* LiIr (space group P6̄m2, No. 187): r2SCAN unscreened intraband plasma energy 7.20 eV, lowest principal unscreened plasma frequency 0.50 eV, lowest-energy plasmon 7.85 eV, percentage of solar radiation absorbed by an opaque slab 41 %, light transmittance τ_v of a 10 nm layer 26 %, hyperbolic spectral bandwidth Δ(ħω) 1.34 eV
* Y2Ni4SnGe3 (space group P-4m2), 119Sn Mössbauer spectrum: r2SCAN Sn isomer shift relative to CaSnO₃ or SnO₂ 1.58 mm/s, quadrupole splitting ΔE_Q of Sn 1.24 mm/s, electric field gradient V_zz at Sn -15.0 ×10²¹ V/m², Sn quadrupolar asymmetry parameter η_Q 0.00
* Ca₃GeN (space group Pm3̄m, No. 221): r2SCAN first-neighbor distance r(Ca–N) 2.40 Å, first-neighbor distance r(Ca–Ge) 3.39 Å
* La₄SnSe₂S (space group Imma, No. 74): r2SCAN+rVV10 maximum ρλ over the transport axes 32.6 ×10⁻¹⁶ Ω m²